DFT results

reaction N2* → 2 N* on Ni-terminated δ-Ni2Si(100) (axes b < a < c) / rev-vdW-DF2 (remark: this method missed its lab check; a much lower path may exist) / activation barrier from the adsorbed reactant: 2.52 eV / energy of the transition state relative to the gas-phase reactant: 1.62 eV
CH3CH2CH2C_ad → CH3CH2CHC_ad + H_ad on the (010) facet of ScSi terminated by both Sc and Si (axis lengths c < a < b) / rev-vdW-DF2 (remark: this method missed its lab check; the program warned about an electronic state) / activation barrier from the adsorbed reactant: 0.73 eV
reaction Al(CH3)3* → Al(CH3)2* + CH3* on Al-terminated θ-CuAl2(001) precovered with 15.7 Al per nm², 1.46 nm² surface supercell / rev-vdW-DF2 (remark: this method missed its lab check on clean surfaces' barriers; the surface itself rearranges; an adsorbed state may be short-lived) / activation barrier from the adsorbed reactant: 0.02 eV
CH3CH2CH2CH2(ads) → CH3CH2CH2CH(ads) + H(ads) on CoSi(100) with mixed Co/Si termination / RPBE//rev-vdW-DF2 / activation barrier from the adsorbed reactant: 0.61 eV
NH3(ads) → NH2(ads) + H(ads) on HfN(100) with mixed Hf/N termination / r2SCAN+rVV10//rev-vdW-DF2 (remark: the same calculation in rev-vdW-DF2 missed its lab check; the program warned about an electronic state) / activation barrier from the adsorbed reactant: 0.99 eV / energy of the transition state relative to the gas-phase reactant: -0.18 eV
loss of O from cyclo[CH(O)CHCHCHCHCH](a) to yield C6H6(a) + O(a) on Ru(10-15) / optB88-vdW//rev-vdW-DF2 (remark: the same calculation in rev-vdW-DF2 missed its lab check) / activation barrier from the adsorbed reactant: 0.43 eV
reaction Mo(PF3)6* → Mo(PF3)5* + PF3* on Si-terminated tetragonal MoSi2(112) precovered with 15.7 Si per nm², 1.65 nm² surface supercell / rev-vdW-DF2 (remark: this method missed its lab check on clean surfaces' barriers; the surface itself rearranges; the layer rearranges into a lower form than its reference; the search may have missed a lower arrangement of the layer; the layer is metastable) / activation barrier from the adsorbed reactant: 1.00 eV / reverse activation barrier from the separately adsorbed products: 1.56 eV / energy of the transition state relative to the gas-phase reactant: -0.02 eV
the reaction AlCl3* → AlCl2* + Cl* on Mo(111) / optB88-vdW//rev-vdW-DF2 (remark: the same calculation in rev-vdW-DF2 missed its lab check; it probably has a faster way to split) / activation barrier from the adsorbed reactant: 0.31 eV / energy of the transition state relative to the gas-phase reactant: -3.52 eV